{"compound": "SrAg2Zn", "space_group": "R3m", "system": "neutral V_{Zn}, relative to the pure elements, supercell of 32 atoms", "method": "PET-OMAD-S (machine-learned potential)", "energy of formation [eV]": 0.70}